DFT results

Zr$_2$MgAl (Pmmm, orthorhombic) was studied in LDA, where its volume per atom equals 19.3 Å³ per atom.

RbHS (Cmcm) was studied in PET-OMat-S+D3(BJ) (machine-learned potential), where its volume per atom equals 25.1 Å³ per atom.